First-principles data

SiO<sub>2</sub> in C2, monoclinic, -1.5% uniaxial strain along [100] by r2SCAN meta-GGA → a-axis length 7.488 angstrom, b-axis lattice constant 12.03 angstrom, c-axis length 4.915 angstrom, density 1.964 g/cm³, avg. NN distance r<sub>NN</sub> 1.611 angstrom, d<sub>min</sub>(O–first shell) 1.600 angstrom; vs measured: unstrained SiO2 (amorphous, fused quartz glass): density = 2.2 g/cm³ (293 K)
MgGa2Se3Te in P1 by r2SCAN meta-GGA → a-axis length 5.836 angstrom, b-axis lattice constant 5.946 angstrom, c-axis length 6.823 angstrom, density 4.578 g/cm³, avg. NN distance r<sub>NN</sub> 2.476 angstrom, d<sub>min</sub>(Se–first shell) 2.425 angstrom